When rhombohedral Y₃C₂ (R3̄m) (under an applied pressure of 1 GPa) is calculated with PBEsol, the mean density of states in a window of roughly ±0.2 eV centred on EF is 0.389 states/eV per atom.